{"compound": "Ag2Sr(110) slab", "space_group": "#74", "system": "slab thickness = 10.3 Å", "method": "DFT (PBE)", "nearest-neighbor distance averaged over all atoms [Å]": 2.965, "extent of the slab's atomic coordinates along the surface normal [Å]": 9.512, "minimum distance between any two atoms [Å]": 2.796}
{"compound": "MoSi4W(110) slab", "space_group": "#67", "system": "slab thickness = 5.9 Å", "method": "DFT (PBE)", "nearest-neighbor distance averaged over all atoms [Å]": 2.434, "extent of the slab's atomic coordinates along the surface normal [Å]": 5.449, "minimum distance between any two atoms [Å]": 2.332}
{"compound": "In3GaSe3S", "space_group": "Pm", "system": "sheet, 1 layer", "method": "PBE+D3(BJ)", "nearest-neighbor distance averaged over all atoms [Å]": 2.540, "thickness t measured between outermost atomic centres [Å]": 5.285, "a-axis length [Å]": 3.921, "b [Å]": 6.787}
{"compound": "PtSiTi(001) slab", "space_group": "#62", "system": "slab thickness = 11.0 Å", "method": "DFT (PBEsol)", "nearest-neighbor distance averaged over all atoms [Å]": 2.464, "extent of the slab's atomic coordinates along the surface normal [Å]": 9.515, "minimum distance between any two atoms [Å]": 2.366}
{"compound": "MgZn(001) slab", "space_group": "#12", "system": "slab thickness = 18.4 Å", "method": "DFT (PBE)", "nearest-neighbor distance averaged over all atoms [Å]": 2.782, "extent of the slab's atomic coordinates along the surface normal [Å]": 16.87, "minimum distance between any two atoms [Å]": 2.673}
{"compound": "CNNbZr(110) slab", "space_group": "#123", "system": "slab thickness = 4.5 Å", "method": "DFT (PBEsol)", "nearest-neighbor distance averaged over all atoms [Å]": 2.140, "extent of the slab's atomic coordinates along the surface normal [Å]": 2.341, "minimum distance between any two atoms [Å]": 2.139}
{"compound": "Al2AsGaN2(100) slab", "space_group": "#119", "system": "slab thickness = 10.1 Å", "method": "DFT-LDA", "nearest-neighbor distance averaged over all atoms [Å]": 1.970, "extent of the slab's atomic coordinates along the surface normal [Å]": 9.472, "minimum distance between any two atoms [Å]": 1.826}
{"compound": "AlGaInN3(010) slab", "space_group": "#8", "system": "slab thickness = 8.1 Å", "method": "DFT (PBEsol)", "nearest-neighbor distance averaged over all atoms [Å]": 1.904, "extent of the slab's atomic coordinates along the surface normal [Å]": 6.691, "minimum distance between any two atoms [Å]": 1.794}
{"compound": "HfS6Zr", "system": "nanosheet", "method": "DFT (PBEsol)", "nearest-neighbor distance averaged over all atoms [Å]": 2.331, "thickness t measured between outermost atomic centres [Å]": 5.849, "a-axis length [Å]": 6.199, "b [Å]": 6.201, "mean interatomic distance between zirconium and its 8 nearest neighbouring atoms [Å]": 2.619, "mean interatomic distance between hafnium and its 8 nearest neighbouring atoms [Å]": 2.599}
{"compound": "ZrTiO4 (zirconium titanate)", "space_group": "#4", "system": "(001) surface, slab thickness = 5.1 Å", "method": "r2SCAN meta-GGA", "nearest-neighbor distance averaged over all atoms [Å]": 1.942, "extent of the slab's atomic coordinates along the surface normal [Å]": 4.397, "minimum distance between any two atoms [Å]": 1.901}
{"compound": "AsGaInP(11-20) slab", "space_group": "#156", "system": "slab thickness = 8.3 Å", "method": "DFT (PBE)", "nearest-neighbor distance averaged over all atoms [Å]": 2.437, "extent of the slab's atomic coordinates along the surface normal [Å]": 6.692, "minimum distance between any two atoms [Å]": 2.325}
{"compound": "HfO2", "space_group": "P42/nmc", "system": "(100) surface, 7.1 Å film", "method": "r2SCAN meta-GGA", "nearest-neighbor distance averaged over all atoms [Å]": 2.010, "extent of the slab's atomic coordinates along the surface normal [Å]": 5.633, "minimum distance between any two atoms [Å]": 1.997}
{"compound": "Re2SiGe", "space_group": "P21", "system": "(100) surface, 14.6 Å film", "method": "DFT (PBE)", "nearest-neighbor distance averaged over all atoms [Å]": 2.472, "extent of the slab's atomic coordinates along the surface normal [Å]": 13.64, "minimum distance between any two atoms [Å]": 2.413}
{"compound": "AsBGaSb(11-20) slab", "space_group": "#160", "system": "slab thickness = 5.8 Å", "method": "DFT (PBEsol)", "nearest-neighbor distance averaged over all atoms [Å]": 2.197, "extent of the slab's atomic coordinates along the surface normal [Å]": 4.486, "minimum distance between any two atoms [Å]": 2.015}
{"compound": "Mg4PdZn(100) slab", "space_group": "#12", "system": "slab thickness = 5.1 Å", "method": "DFT (PBE)", "nearest-neighbor distance averaged over all atoms [Å]": 2.793, "extent of the slab's atomic coordinates along the surface normal [Å]": 3.111, "minimum distance between any two atoms [Å]": 2.778}
{"compound": "AsSiTa(100) slab", "space_group": "#129", "system": "slab thickness = 3.5 Å", "method": "DFT (PBE)", "nearest-neighbor distance averaged over all atoms [Å]": 2.485, "extent of the slab's atomic coordinates along the surface normal [Å]": 3.215, "minimum distance between any two atoms [Å]": 2.353}
{"compound": "Co (cobalt metal)", "system": "(0001)-oriented film, about 14 Å thick, with iron in place of the outermost cobalt", "method": "DFT (PBE)", "nearest-neighbor distance averaged over all atoms [Å]": 2.469, "thickness t measured between outermost atomic centres [Å]": 12.20, "nearest-neighbor distance between a substituted site and the rest of the film [Å]": 2.542}
{"compound": "Na2SeO", "space_group": "P4/mmm", "system": "(110) surface, 8.2 Å film", "method": "DFT (PBE)", "nearest-neighbor distance averaged over all atoms [Å]": 2.471, "extent of the slab's atomic coordinates along the surface normal [Å]": 6.439, "minimum distance between any two atoms [Å]": 2.404}
{"compound": "GeO4V(010) slab", "space_group": "#65", "system": "slab thickness = 6.4 Å", "method": "DFT (PBE)", "nearest-neighbor distance averaged over all atoms [Å]": 1.833, "extent of the slab's atomic coordinates along the surface normal [Å]": 5.823, "minimum distance between any two atoms [Å]": 1.785}
{"compound": "AsCV2(11-20) slab", "space_group": "#194", "system": "slab thickness = 7.7 Å", "method": "r2SCAN meta-GGA", "nearest-neighbor distance averaged over all atoms [Å]": 2.121, "extent of the slab's atomic coordinates along the surface normal [Å]": 7.122, "minimum distance between any two atoms [Å]": 1.975}
{"compound": "MoN", "space_group": "P63/mmc", "system": "(10-10) surface, 7.4 Å film", "method": "DFT (PBEsol)", "nearest-neighbor distance averaged over all atoms [Å]": 2.104, "extent of the slab's atomic coordinates along the surface normal [Å]": 6.257, "minimum distance between any two atoms [Å]": 2.084}
{"compound": "thortveitite-type magnesium diarsenate(110) slab", "space_group": "#12", "system": "slab thickness = 5.2 Å", "method": "DFT (PBE)", "nearest-neighbor distance averaged over all atoms [Å]": 1.772, "extent of the slab's atomic coordinates along the surface normal [Å]": 4.305, "minimum distance between any two atoms [Å]": 1.700}
{"compound": "C2GeSi3(100) slab", "space_group": "#119", "system": "slab thickness = 4.9 Å", "method": "DFT (PBEsol)", "nearest-neighbor distance averaged over all atoms [Å]": 1.954, "extent of the slab's atomic coordinates along the surface normal [Å]": 4.689, "minimum distance between any two atoms [Å]": 1.827}
{"compound": "AlB2-type vanadium diboride(11-20) slab", "system": "slab thickness = 7.5 Å", "method": "DFT (PBE)", "nearest-neighbor distance averaged over all atoms [Å]": 1.898, "extent of the slab's atomic coordinates along the surface normal [Å]": 6.037, "minimum distance between any two atoms [Å]": 1.685}
{"compound": "LiO2Sb", "space_group": "#99", "system": "nanosheet, 3 ML", "method": "rev-vdW-DF2", "nearest-neighbor distance averaged over all atoms [Å]": 1.994, "thickness t measured between outermost atomic centres [Å]": 10.05, "mean interlayer distance [Å]": 4.285}
{"compound": "GdLiSe2(11-20) slab", "space_group": "#166", "system": "slab thickness = 6.1 Å", "method": "DFT (PBEsol)", "nearest-neighbor distance averaged over all atoms [Å]": 2.698, "extent of the slab's atomic coordinates along the surface normal [Å]": 4.118, "minimum distance between any two atoms [Å]": 2.574}
{"compound": "AuCu2Ni6Sn3(10-10) slab", "space_group": "#164", "system": "slab thickness = 3.6 Å", "method": "DFT (PBEsol)", "nearest-neighbor distance averaged over all atoms [Å]": 2.417, "extent of the slab's atomic coordinates along the surface normal [Å]": 2.798, "minimum distance between any two atoms [Å]": 2.295}
{"compound": "NiAs-type CuSn(10-10) slab", "system": "slab thickness = 3.6 Å", "method": "DFT (PBEsol)", "nearest-neighbor distance averaged over all atoms [Å]": 2.529, "extent of the slab's atomic coordinates along the surface normal [Å]": 1.832, "minimum distance between any two atoms [Å]": 2.484}
{"compound": "Hg3SeTe2(11-20) slab", "space_group": "#156", "system": "slab thickness = 9.1 Å", "method": "DFT (PBEsol)", "nearest-neighbor distance averaged over all atoms [Å]": 2.687, "extent of the slab's atomic coordinates along the surface normal [Å]": 7.535, "minimum distance between any two atoms [Å]": 2.593}
{"compound": "vulcanite (cupric telluride)", "space_group": "#59", "system": "nanosheet, 1-layer", "method": "PBE+D3(BJ)", "nearest-neighbor distance averaged over all atoms [Å]": 2.591, "thickness t measured between outermost atomic centres [Å]": 3.897, "a-axis length [Å]": 3.181, "b [Å]": 3.954}
{"compound": "AuCu(010) slab", "space_group": "#12", "system": "slab thickness = 13.7 Å", "method": "DFT (PBE)", "nearest-neighbor distance averaged over all atoms [Å]": 2.673, "extent of the slab's atomic coordinates along the surface normal [Å]": 12.24, "minimum distance between any two atoms [Å]": 2.579}
{"compound": "Ti", "space_group": "P6/mmm", "system": "(11-20) surface, 11.3 Å film", "method": "DFT (PBEsol)", "nearest-neighbor distance averaged over all atoms [Å]": 2.635, "extent of the slab's atomic coordinates along the surface normal [Å]": 8.946, "minimum distance between any two atoms [Å]": 2.550}